DFT results

Formula & Space group & Case & Functional & Remark & Volume [Å³ per atom] \\
\hline
CdSiNSb & P3m1 & - & LAK & - & 22.2 \\
barium strontium titanium oxide (BaSr$_2$Ti$_3$O$_9$) & P$\bar{3}$m1 & ε$_{biax}$ = +1% in the (11$\bar{2}$0) plane & rigid-ion Morse (force field) & - & 12.5 \\
hafnium zirconium nitride (HfZrN) & Cmmm & ε$_{biax}$ = -3.6% in the (100) plane & PBE & - & 15.1 \\
magnesium zinc sulfide (MgZn$_2$S$_3$) & P3m1 & - & PBEsol & - & 20.3 \\
magnesium copper oxide (Mg$_2$CuO$_3$) & Immm & - & BLYP & doubtful & 10.0 \\
ordered Ga$_{0.5}$Al$_{0.5}$N & P$\bar{4}$m2 & - & PBE & - & 11.4 \\
CaBaNI & Pmm2 & - & PBE & - & 35.1 \\
ZrGe$_2$SiO$_8$ & P3m1 & - & AM05 & - & 22.5 \\